Within r2SCAN+rVV10, a Zr atom (in C4H12N2Zr; bonded to 2 N, and to 4 O of the surface) of the adsorbed product of the step O-H* + O-Zr(NMe2)3* → (O)2Zr(NMe2)2* + HNMe2 (earlier: Zr(NMe2)4 binds at O-H and loses NMe2 as HNMe2) on hydroxylated m-HfO<sub>2</sub>(-111) slab with 2.3 singly coordinated and 2.3 bridge-bonded OH groups per nm² of surface (areal coverage of 0.76 per square nanometer) (remark: the product may have lower forms) is found to have a Zr-N bond length (min) of 2.04 Å, a longest Zr–N bond of 2.28 Å, a shortest Zr(adsorbate)–O(surface) bond length of 1.92 Å, a d<sub>max</sub>(Zr–O) to the surface of 2.59 Å and a perpendicular height above the outermost heavy atom of the adsorbate-free substrate of 0.5 Å.